{"compound": "rhombohedral TiTa2NbMo4 (11-20) surface", "space_group": "#166", "system": "11.3 Å film", "method": "r2SCAN+SOC", "electron work function [eV]": 4.63}
{"compound": "monoclinic BaAs3 (010) surface", "space_group": "#14", "system": "11.7 Å film", "method": "r2SCAN meta-GGA", "electron work function [eV]": 3.96}
{"compound": "tetragonal CaLaS2 (110) surface", "space_group": "#123", "system": "14.3 Å film", "method": "HISS+SOC", "electron work function [eV]": 1.79}
{"compound": "tetragonal Lu2Au2In (100) surface", "space_group": "#127", "system": "11.6 Å film", "method": "HISS", "electron work function [eV]": 3.66}
{"compound": "tetragonal AgIn2PSe2 (100) surface", "space_group": "#119", "system": "8.4 Å film", "method": "DFT (PBEsol)", "electron work function [eV]": 4.65}
{"compound": "monoclinic WMo2ReSe8", "space_group": "#6", "system": "ultrathin sheet, 3 layers", "method": "HSE06+D3(BJ)", "electron work function [eV]": 3.87}
{"compound": "hexagonal Sc2Fe3Si (10-10) surface", "space_group": "#194", "system": "4.2 Å film", "method": "HSE06 hybrid DFT", "electron work function [eV]": 3.06}
{"compound": "Sr4RhAg2", "system": "(110) slab, about 13 Å thick (on the ordered crystal's own axes)", "method": "DFT-LDA", "electron work function [eV]": 1.86}
{"compound": "NbW2S5Te", "system": "neutral W-site vacancy (next to 4 S and 2 Te) in a sheet, 27-atom cell", "method": "TASK", "remark": "doubtful", "electron work function [eV]": 5.09}
{"compound": "CrWN2", "space_group": "R3m", "system": "(11-20) surface, 4.3 Å film", "method": "vdW-DF-cx", "remark": "not the ground state", "electron work function [eV]": 4.12}
{"compound": "monoclinic ordered In0.75Al0.25Sb (100) surface", "space_group": "#12", "system": "21.0 Å film", "method": "HSE06 hybrid DFT", "electron work function [eV]": 4.55}
{"compound": "hexagonal ScPdSi (11-20) surface", "space_group": "#187", "system": "8.4 Å film", "method": "r2SCAN meta-GGA", "electron work function [eV]": 4.09}
{"compound": "orthorhombic TaMoS4", "space_group": "#51", "system": "ultrathin sheet, 1 layer", "method": "vdW-DF3-opt2", "electron work function [eV]": 6.19}
{"compound": "Zr3Sn", "system": "(001) slab, about 10 Å thick, with Ge for the outermost Sn", "method": "r2SCAN meta-GGA", "electron work function [eV]": 3.87}
{"compound": "trigonal AuAg2In (11-20) surface", "space_group": "#164", "system": "9.1 Å film", "method": "r2SCAN meta-GGA", "electron work function [eV]": 4.28}
{"compound": "cubic PtGaGe (110) surface", "space_group": "#216", "system": "6.3 Å film", "method": "HSE12s+SOC", "electron work function [eV]": 4.71}
{"compound": "tetragonal CaAu2In2 (100) surface", "space_group": "#139", "system": "4.3 Å film", "method": "HISS", "electron work function [eV]": 4.15}
{"compound": "WRh2Co", "system": "(100) slab, about 8 Å thick ({0001} on the underlying hexagonal axes), with Cu for the outermost Co", "method": "DFT (PBEsol)", "electron work function [eV]": 5.23}
{"compound": "tetragonal BaRh4Sn6 (001) surface", "space_group": "#121", "system": "4.8 Å film", "method": "HSE12s", "electron work function [eV]": 4.56}
{"compound": "TiPdNiAu", "space_group": "I-4m2", "system": "(100) surface, 7.7 Å film", "method": "HSE06 hybrid DFT", "electron work function [eV]": 4.38}
{"compound": "tetragonal YRh2As2 (100) surface", "space_group": "#129", "system": "8.3 Å film", "method": "DFT-LDA", "electron work function [eV]": 4.44}
{"compound": "tetragonal Hf2TiGa2 (100) surface", "space_group": "#127", "system": "3.5 Å film", "method": "DFT (PBEsol)", "electron work function [eV]": 4.17}
{"compound": "TiNiCu2", "system": "(010) slab, about 8 Å thick (on the ordered crystal's own axes), with Pt for the outermost Cu", "method": "r2SCAN meta-GGA", "remark": "doubtful: the cells may differ in a second way, such as a distortion that only some of them made, so their differences needn't come from the stated change", "electron work function [eV]": 4.75}
{"compound": "tetragonal BaCo2N2 (101) surface", "space_group": "#140", "system": "10.0 Å film", "method": "DFT-LDA", "electron work function [eV]": 3.57}
{"compound": "hexagonal Y3NiGa3Si2 (10-10) surface", "space_group": "#189", "system": "11.8 Å film", "method": "DFT (PBEsol)", "electron work function [eV]": 3.13}
{"compound": "Heusler VRu2Ga (110) surface", "system": "8.4 Å film", "method": "r2SCAN meta-GGA", "electron work function [eV]": 4.66}
{"compound": "tetragonal IrPdZnSn (100) surface", "space_group": "#119", "system": "12.4 Å film", "method": "HSE06 hybrid DFT", "electron work function [eV]": 4.52}
{"compound": "tetragonal SrMg2Ir2 (100) surface", "space_group": "#139", "system": "8.7 Å film", "method": "N12", "electron work function [eV]": 3.43}
{"compound": "cubic BaNiSn (001) surface", "space_group": "#198", "system": "3.4 Å film", "method": "r2SCAN meta-GGA", "remark": "doubtful", "electron work function [eV]": 3.32}
{"compound": "monoclinic MoVS3Se", "space_group": "#6", "system": "ultrathin sheet, 1 layer", "method": "r2SCAN+D3(BJ)", "remark": "doubtful", "electron work function [eV]": 6.05}
{"compound": "tetragonal Nb3Au2 (110) surface", "space_group": "#139", "system": "7.2 Å film", "method": "DFT (PBEsol)", "electron work function [eV]": 4.70}
{"compound": "tetragonal Pd3Cu2 (110) surface", "space_group": "#123", "system": "7.7 Å film", "method": "HSE06 hybrid DFT", "electron work function [eV]": 4.98}